Calculated properties

- SnNi$_{2}$In (P4/mmm, #123): r2SCAN meta-GGA resistivity times mean free path, ρλ (in the basal plane) 12.13 10⁻¹⁶ Ω m², resistivity times mean free path, ρλ (along c) 10.74 10⁻¹⁶ Ω m²
- Zr$_{2}$HfSc (P4/mmm, #123): r2SCAN meta-GGA resistivity times mean free path, ρλ (in the basal plane) 8.320 10⁻¹⁶ Ω m², resistivity times mean free path, ρλ (along c) 9.465 10⁻¹⁶ Ω m²
- Sr2AgZn (P4/mmm): DFT (PBEsol) resistivity times mean free path, ρλ (in the basal plane) 11.88 10⁻¹⁶ Ω m², resistivity times mean free path, ρλ (along c) 12.65 10⁻¹⁶ Ω m², Poisson's ratio (Hill average) 0.262, longitudinal speed of sound in a polycrystal 3.230 km/s, transverse speed of sound in a polycrystal 1.834 km/s, elastic Debye temperature 199.3 K
- W$_{2}$Ti (P$\bar{3}$m1, #164): r²SCAN+rVV10 resistivity times mean free path, ρλ (in the basal plane) 6.744 10⁻¹⁶ Ω m², resistivity times mean free path, ρλ (along c) 7.545 10⁻¹⁶ Ω m²
- AlRh$_{2}$W (I4/mmm, #139), using the TaRh$_{2}$Al cell parameters: DFT (PBEsol) resistivity times mean free path, ρλ (in the basal plane) 8.160 10⁻¹⁶ Ω m², resistivity times mean free path, ρλ (along c) 9.396 10⁻¹⁶ Ω m²
- GaIr$_{2}$Zr (I4/mmm, #139), using the TiIr$_{2}$Ga cell parameters: r2SCAN meta-GGA resistivity times mean free path, ρλ (in the basal plane) 78.69 10⁻¹⁶ Ω m², resistivity times mean free path, ρλ (along c) 5.410 10⁻¹⁶ Ω m²
- Ga$_{2}$PdRhTi$_{2}$ (P$\bar{6}$m2, #187): DFT (PBEsol) resistivity times mean free path, ρλ (in the basal plane) 17.02 10⁻¹⁶ Ω m², resistivity times mean free path, ρλ (along c) 8.562 10⁻¹⁶ Ω m², Poisson's ratio (Hill average) 0.355, longitudinal speed of sound in a polycrystal 5.350 km/s, transverse speed of sound in a polycrystal 2.533 km/s, elastic Debye temperature 348.4 K
- ZnAg (I41/amd): r2SCAN meta-GGA resistivity times mean free path, ρλ (in the basal plane) 8.997 10⁻¹⁶ Ω m², resistivity times mean free path, ρλ (along c) 18.83 10⁻¹⁶ Ω m²
- NiCuSb (P4/nmm, #129): DFT (PBEsol) resistivity times mean free path, ρλ (in the basal plane) 8.541 10⁻¹⁶ Ω m², resistivity times mean free path, ρλ (along c) 9.511 10⁻¹⁶ Ω m², Poisson's ratio (Hill average) 0.343, longitudinal speed of sound in a polycrystal 4.502 km/s, transverse speed of sound in a polycrystal 2.204 km/s, elastic Debye temperature 298.6 K
- VTaNb (P3m1), on the lattice of TiTaNb: DFT (PBEsol) resistivity times mean free path, ρλ (in the basal plane) 6.167 10⁻¹⁶ Ω m², resistivity times mean free path, ρλ (along c) 5.449 10⁻¹⁶ Ω m²
- ZnIn (I4$_{1}$/amd, #141), using the InSn cell parameters: r2SCAN meta-GGA resistivity times mean free path, ρλ (in the basal plane) 7.909 10⁻¹⁶ Ω m², resistivity times mean free path, ρλ (along c) 9.841 10⁻¹⁶ Ω m²
- MoWN$_{2}$ (P3m1, #156): MS-PBEl resistivity times mean free path, ρλ (in the basal plane) 10.62 10⁻¹⁶ Ω m², resistivity times mean free path, ρλ (along c) 7.138 10⁻¹⁶ Ω m²